Crystal & System & Method & Remark & Result \\
\hline
a parallel bilayer of WSi2N4 midway between AbBcBbA BcCaCcB and AbBcBbA CaAbAaC stacking & sites lettered from the bottom, anions in capitals & DFT (LDA) & not checked against measurements & energy relative to AbBcBbA BcCaCcB stacking 9.97 meV per unit cell; interlayer spacing between the facing atomic planes 3.108 Å \\
parallel bilayer of MoSi2N4 midway between AbBcBbA BcCaCcB and AbBcBbA CaAbAaC stacking & registry given bottom first, anions in caps & rev-vdW-DF2 & not checked against measurements; sensitive to the choice of valence shells & energy relative to AbBcBbA BcCaCcB stacking 11.37 meV per unit cell; interlayer spacing between the facing atomic planes 3.078 Å \\
parallel bilayer of WSi2N4 on MoSi2N4 with its upper layer shifted 5/6 of the cell's long diagonal from AbBcBbA AbBcBbA stacking & sites lettered from the bottom, anions in capitals, strained to a common lattice, AbBcBbA BcCaCcB is at 1/3 & r2SCAN+rVV10 & not checked against measurements & energy relative to AbBcBbA BcCaCcB stacking 37.91 meV per unit cell; interlayer spacing between the facing atomic planes 3.253 Å; electrostatic potential step (vacuum above minus below) -24.6 mV \\